methylated amorphous SiO2 (a model of SiOCH), with 2.8 Si-CH3 and 1.4 OH per nm², pivalic acid adsorbed, 1.45 nm² cell | optB88-vdW//r2SCAN+rVV10 (remark: not checked against measurements; one patch of a glass that a learned potential made; the slab may have a lower form) | E_ads of the molecule (negative = bound): -1.05 eV